Simulation summary

| formula | symmetry | system | observed | functional | remark | result |
|---|---|---|---|---|---|---|
| RhTaO₄ | Cmm2, No. 35 | - | - | r²SCAN | - | bulk modulus 251 GPa |
| Hf₂GeTe₂ | P6₃/mmc, No. 194 | (0001) surface plane | - | r2SCAN+D4 | - | surface energy 0.16 J/m2 |
| Mg₂TaN₃ | Fddd, No. 70 | - | - | r²SCAN | - | shear modulus 151 GPa; Young's modulus 363 GPa |
| Zr₂ZnN | P6₃/mmc, No. 194 | - | - | r²SCAN | - | shear modulus 81 GPa; Young's modulus 203 GPa |
| rutile CrO₂ | - | - | saturation magnetisation = 0.647 T (298 K) | PBEsol | - | largest atomic moment 1.70 μB; magnetisation 0.84 T; size of the spin polarisation at Fermi level 100 %; lead of parallel spins over the best other order 23 meV per magnetic atom |
| MgVO3 | Cmcm | - | - | r2SCAN+U | the magnetic order is undecided | net magnetic moment 0.00 μB/atom |
| Sc₂₆Zn₂₇ | Pm-3m, No. 221 | spin-restricted | - | r²SCAN | - | formation energy -0.37 eV/atom |
| PbBi₂Te₇ | P-3m1, No. 164 | - | - | HSE06 | - | calculated least direct gap 0.83 eV |
| CoSc2SbI2 | R3m | no spin | - | r2SCAN+rVV10 | - | density 5.39 g/cm³; cohesive energy 4.21 eV/atom |
| RbSbS₃ | P2₁, No. 4 | - | - | r2SCAN+rVV10 | - | volume 29.3 Å³/atom |
| CaNiAl₂ | Cmcm, No. 63 | (010) surface plane, spin-restricted | - | r²SCAN | - | work function 2.36 eV |
| Mg₅Cd₂₄SnSe₃₀ | C2, No. 5 | - | - | HSEsol | - | calculated band gap 0.89 eV |
| BaMg₆Al₆Ti₂O₂₀ | R-3, No. 148 | - | - | r2SCANh | - | formation energy -3.20 eV/atom |
| Ca₈PtGe₁₅O₄₀ | P2, No. 3 | - | - | r2SCANh | - | density 5.37 g/cm³ |
| La3Co4Si3BI | Imm2 | - | - | r²SCAN | - | mean surface energy of the equilibrium shape 0.60 J/m²; share of the equilibrium shape on its main form of face 66 %; flatness of the equilibrium shape 4.04; elongation of the equilibrium shape 1.01; sphericity of the equilibrium shape 0.68; formation energy of a 5 nm particle -0.570 eV per atom |
| LuPt₂In | P6₃/mmc, No. 194 | - | - | r²SCAN | - | density 14.42 g/cm³; energy above competing phases -18 meV/atom; cohesive energy 5.58 eV/atom; states at Fermi level 0.53 per eV per atom |
| ScHf₂ZrN₅ | Cmcm, No. 63 | - | - | r²SCAN | - | density 8.74 g/cm³; energy above competing phases 8 meV/atom; cohesive energy 7.08 eV/atom |
| Nb₆PdZn | Pm-3, No. 200 | - | - | r2SCAN+rVV10 | the magnetic order is undecided | largest atomic moment 0.10 μB; magnetisation 0.09 T; size of the spin polarisation at Fermi level 17 %; lead of parallel spins over the best other order 1 meV per magnetic atom |
| AlOI | Pca2₁, No. 29 | nitrogen-for-oxygen substitution (N_O) | - | the study of a defect (r2SCAN+rVV10, against HSE06's band edges) | - | defect's formation energy in mid-gap, under the growth that favours it 0.38 eV |
| YPaO₄ | C2/m, No. 12 | - | - | HSEsol | - | net magnetic moment 0.00 μB/atom |
| Sr₅Ir₁₆O₃₂ | Cm, No. 8 | - | - | r²SCAN | - | shear modulus 39 GPa; Young's modulus 100 GPa |
| Hg₃Ga₂S₆ | C2, No. 5 | spin-restricted | - | r²SCAN | - | density 5.76 g/cm³; cohesive energy 2.72 eV/atom |
| diamond cubic Si | Fd-3m | - | band gap = 1.1 eV (crystalline) | r²SCAN | - | calculated band gap 0.77 eV |
| TaNbO₅ | Cm, No. 8 | - | - | r2SCAN+rVV10 | - | shear modulus 60 GPa; Young's modulus 162 GPa |